Simulation summary

At the DFT (r2SCAN) level, Ra3SrSe4 (radium strontium selenide) in No. 65 (at the lattice parameters of Ra3SrS4) shows a calculated smallest direct gap of 2.283 eV.
At the DFT (PBEsol) level, Ca2Pd2Sn intermetallic in No. 71 shows a lowest optical phonon at the zone centre (negative if imaginary) of 76.19 cm⁻¹, an electron-phonon coupling constant λ of 0.283 and an electrons' mean free path at 300 K of 10.24 nm.